{"formula": "In₅AlP₅As", "sg": "P3m1", "xc": "PET-OMAD-S (machine-learned potential)", "E_f [eV per atom]": -0.24}
{"formula": "La2Pt5Si2", "sg": "P4/mmm", "case": "on the lattice of Y2Pt5Si2", "xc": "GGA-PBEsol", "C44 [GPa]": 95.55, "VRH Poisson's ratio": 0.378, "longitudinal sound speed in the polycrystalline material [km s⁻¹]": 4.509, "polycrystalline transverse sound velocity [km s⁻¹]": 1.995, "Debye temperature from elastic wave velocities [K]": 261.8}
{"formula": "Zr₃Hf₃GeSi₂", "sg": "P-62m", "xc": "r2SCAN meta-GGA", "cell parameter a [angstrom]": 7.331, "cell length c [angstrom]": 3.761, "mass density [g/cm³]": 8.896, "mean nearest-neighbour (NN) spacing [angstrom]": 2.770}
{"formula": "CaSrZr2O6", "sg": "I-42m", "case": "at 4 GPa", "xc": "PBEsol+U", "calculated band-gap energy [eV]": 3.78}